First-principles data

Crystal & Space group & Theory & Result \\
\hline
hafnium nickel sulfide HfNi4S4 & I-42m & PBEsol+DMFT & max. long-lived d moment (PM state) 0.514 Bohr magnetons; largest instantaneous d-shell magnetic moment 1.055 Bohr magnetons; mass enhancement m*/m 2.865 \\
MnFe3Co2Pd4 intermetallic & Pmm2 & PBEsol+DMFT & max. long-lived d moment (PM state) 3.510 Bohr magnetons; largest instantaneous d-shell magnetic moment 3.685 Bohr magnetons \\
RuCo2Pt5Ni2 & P2/m & PBEsol+DMFT & max. long-lived d moment (PM state) 1.221 Bohr magnetons; largest instantaneous d-shell magnetic moment 1.771 Bohr magnetons; mass enhancement m*/m 2.195 \\
LaCuO3 & R-3c & PBEsol+DMFT & max. long-lived d moment (PM state) 0.118 Bohr magnetons; largest instantaneous d-shell magnetic moment 0.941 Bohr magnetons; mass enhancement m*/m 1.323 \\